1. MoWPt3Au3 [I4mm]: PBEsol (remark: doubtful: it includes the strain energy of another functional's geometry) E_form 0.30 eV atom⁻¹
2. LiF [Fm-3m]: rSCAN E_form -3.15 eV atom⁻¹ [measured: formation enthalpy = -612.1 kJ/mol (cubic, 298 K)]
3. Li2SrPbN2 [Fmmm]: PET-OMat-S (machine-learned potential) E_form -0.21 eV atom⁻¹
4. MnGaAlSe4 [R3m], sheet, 1 layer: vdW-DF-C09 (remark: doubtful: it includes the strain energy of another functional's geometry) E_form -0.44 eV atom⁻¹
5. InGaO3 [R32]: r2SCAN (remark: doubtful: it includes the strain energy of another functional's geometry) E_form -1.91 eV atom⁻¹
6. BeGeAs2 [P3m1]: rSCAN (remark: doubtful: it includes the strain energy of another functional's geometry) E_form -0.18 eV atom⁻¹
7. HfZrO4 [I41/a]: PBEsol (remark: doubtful: it includes the strain energy of another functional's geometry) E_form -3.52 eV atom⁻¹
8. CrCS [Pmn21]: LDA (remark: doubtful: the cell's symmetry or starting geometry may have kept it from a lower structure) E_form 0.12 eV atom⁻¹